formula; symmetry; functional; plasma frequency [eV]; rms Fermi velocity [×10⁵ m/s]; resistivity times mean free path [×10⁻¹⁶ Ω m²]; lowest plasma frequency [eV]; highest plasma frequency [eV]; resistivity times mean free path along best axis [×10⁻¹⁶ Ω m²]
NpSbSe4; C2/m; r2SCAN+rVV10; 2.06; 3.11; 40.6; 1.00; 2.43; 30.4